First-principles data

crystal	symmetry	functional	average volume per atom [Å³/atom]
monoclinic Ni$_5$Co$_2$Fe$_2$	C2/m	MACE-MPA-0 (machine-learned potential)	11.2